DFT results

Ti substituting for Al at the Σ5 (310)[001] symmetric tilt grain boundary in IrAl with the CsCl structure, 1 solute atom per 0.85 nm² / GGA-PBEsol (remark: not checked against measurements) / segregation energy from a substitutional site in bulk IrAl (negative if bound) (most stable site): -0.52 eV